[optB88-vdW//rev-vdW-DF2] the reaction Al(CH3CH(CH2)CH3)I2* → Al(CH3CH(CH2)CH3)I* + I* on Al/Cu-terminated θ-CuAl2(101) (remark: the same calculation in rev-vdW-DF2 missed its lab check): activation barrier from the adsorbed reactant = 0.01 eV, energy of the transition state relative to the gas-phase reactant = -1.98 eV
[r2SCAN+rVV10//rev-vdW-DF2] cyclo[CCHCHCHCH]* → cyclo[CCCHCHCH]* + H* on Rh(100) (remark: the same calculation in rev-vdW-DF2 missed its lab check): activation barrier from the adsorbed reactant = 0.58 eV
[optB88-vdW//rev-vdW-DF2] HCOOH* → HCOO* + H* on Ru(0001) with 3.1 Me-amd per nm², 1.59 nm² cell, Me-amd: N,N'-dimethylacetamidinate (remark: the same calculation in rev-vdW-DF2 missed its lab check on clean surfaces' barriers): activation barrier from the adsorbed reactant = 0.15 eV, reverse activation barrier from the separately adsorbed products = 1.10 eV
[RPBE//rev-vdW-DF2] splitting of surface-bound SiHI3 into surface-bound SiHI2 and one iodine adatom on the silicon/titanium-terminated (131) face of C54 TiSi2 (a-axis shortest, c-axis longest) (remark: it probably has a faster way to split; further bonds break past the saddle): activation barrier from the adsorbed reactant = 0.07 eV, energy of the transition state relative to the gas-phase reactant = -1.20 eV
[rev-vdW-DF2] reaction Ir(Me-amd)(CO)2* → Ir(CO)2* + Me-amd* on Ir(111) precovered with 7.4 Si per nm², 1.61 nm² cell, Me-amd: N,N'-dimethylacetamidinate (remark: this method missed its lab check on clean surfaces' barriers; the surface itself rearranges; the barrier may be far too high, as the path may not begin at the reactant's lowest pose; the path may rise further; only an estimate, as no saddle converged): activation barrier from the adsorbed reactant = 1.40 eV
[RPBE//rev-vdW-DF2] splitting of surface-bound CH2CHCHC into surface-bound CHCHCHC and one hydrogen adatom on the molybdenum/silicon-terminated (110) face of tetragonal MoSi2: activation barrier from the adsorbed reactant = 0.86 eV
[RPBE//rev-vdW-DF2] cyclo[C(CH2CH3)CH2CH2CH2CH](a) → cyclo[C(CH2CH3)CH2CH2CHCH](a) + H(a) step on a Ni2Al3(10-11) slab with Al termination: activation barrier from the adsorbed reactant = 1.02 eV, energy of the transition state relative to the gas-phase reactant = 0.63 eV
[optB88-vdW//rev-vdW-DF2] HCHO* → CH2* + O* on Mo(110) already carrying 4.5 × 10¹⁴ N(CH3)2/cm², surface cell area 1.12 nm² (remark: the same calculation in rev-vdW-DF2 missed its lab check on clean surfaces' barriers; the layer rearranges into a higher form than its reference, and a lower one may exist): activation barrier from the adsorbed reactant = 0.78 eV, reverse activation barrier from the separately adsorbed products = 2.36 eV, energy of the transition state less that on the clean surface, both relative to the gas = 0.78 eV
[r2SCAN+rVV10//rev-vdW-DF2] elementary step SiBr3Cl* → SiBr2Cl* + Br* on the Si-terminated (210) surface of HfSi (cell with b < c < a) (remark: the same calculation in rev-vdW-DF2 missed its lab check): activation barrier from the adsorbed reactant = 0.21 eV, energy of the transition state relative to the gas-phase reactant = -0.66 eV
[r2SCAN+rVV10//rev-vdW-DF2] reaction Ta((CH3)3CN)(HN(CH3)2)(N(CH3)2)2(NH)* → Ta((CH3)3CN)(N(CH3)2)2(NH)* + HN(CH3)2* on N-terminated ε-TaN(10-11) (remark: the same calculation in rev-vdW-DF2 missed its lab check; only an estimate, as no saddle converged): activation barrier from the adsorbed reactant = 0.64 eV
[optB88-vdW//rev-vdW-DF2] reaction Pt(CH3)3(Cp)* → Pt(CH2)(CH3)2(Cp)* + H* on Si-terminated PtSi(011) (axes b < a < c) precovered with 2.5 H per nm², surface cell area 1.58 nm² (remark: the same calculation in rev-vdW-DF2 missed its lab check on clean surfaces' barriers): activation barrier from the adsorbed reactant = 0.99 eV, energy of the transition state less that on the clean surface, both relative to the gas = -0.18 eV
[optB88-vdW//rev-vdW-DF2] CH3CH(CH3)NCHCHNC(CH3)CH3(ads) → CH3CH(CH3)NCHCHNC(CH2)CH3(ads) + H(ads) on NiSi(010) (Ni/Si termination, b < a < c) (remark: the same calculation in rev-vdW-DF2 missed its lab check): activation barrier from the adsorbed reactant = 0.98 eV
[rev-vdW-DF2] Cl transfer to the surface (SiHCl3* → SiHCl2* + Cl*) on the Si-terminated TaSi2(10-12) slab with a preadsorbed I layer of 6.5 atoms nm⁻², surface cell area 1.53 nm² (remark: this method missed its lab check on clean surfaces' barriers; the surface itself rearranges; an adsorbed state may be short-lived; the layer rearranges into a higher form than its reference, and a lower one may exist; the search may have missed a lower arrangement of the layer): activation barrier from the adsorbed reactant = 2.78 eV
[optB88-vdW//rev-vdW-DF2] cleavage of HCN* into CH* and N* on Al/Cu-terminated η2-CuAl(001) (setting with b shortest and a longest) (remark: the same calculation in rev-vdW-DF2 missed its lab check; the barrier may be too low, as DFT didn't follow the whole path): activation barrier from the adsorbed reactant = 1.75 eV, energy of the transition state relative to the gas-phase reactant = 0.25 eV
[r2SCAN+rVV10//rev-vdW-DF2] the reaction Ti(CH3)2Cp2* → Ti(cyclo[CCHCHCHCH])(CH3)2(Cp)* + H* on N/Ti-terminated TiN(100) (remark: the same calculation in rev-vdW-DF2 missed its lab check): activation barrier from the adsorbed reactant = 1.07 eV, energy of the transition state relative to the gas-phase reactant = -0.01 eV
[optB88-vdW//rev-vdW-DF2] reaction Hf(CH3O)(MeCp)2(NH)* → Hf(MeCp)2(NH)* + CH3O* on Hf/N-terminated HfN(100) (remark: the same calculation in rev-vdW-DF2 missed its lab check; the barrier may be too low, as DFT didn't follow the whole path): activation barrier from the adsorbed reactant = 1.30 eV
[optB88-vdW//rev-vdW-DF2] the reaction Al(CH3)2Cl* → Al(CH3)2* + Cl* on Al/Rh-terminated RhAl(110) precovered with 5.9 Cl per nm², 1.01 nm² cell (remark: the same calculation in rev-vdW-DF2 missed its lab check on clean surfaces' barriers; the layer rearranges into a higher form than its reference, and a lower one may exist; an adsorbed state may be short-lived; only an estimate, as no saddle converged): activation barrier from the adsorbed reactant = 0.66 eV
[RPBE//rev-vdW-DF2] reaction Ni(CH2CHCH2)(Cp)* → Ni(CH2CHCH)(Cp)* + H* on Al/Ni-terminated NiAl(110) precovered with 4.3 C2H5 per nm², surface cell area 0.94 nm² (remark: the layer rearranges into a higher form than its reference, and a lower one may exist; the reactant is unbound in this method, so this means little): activation barrier from the adsorbed reactant = 2.05 eV
[optB88-vdW//rev-vdW-DF2] reaction Ru(dmbd)(CO)3* → Ru(CO)3* + dmbd* on Al/Ru-terminated RuAl(110), dmbd: 2,3-dimethylbutadiene (remark: the same calculation in rev-vdW-DF2 missed its lab check; only an estimate, as no saddle converged): activation barrier from the adsorbed reactant = 1.21 eV, energy of the transition state relative to the gas-phase reactant = -1.61 eV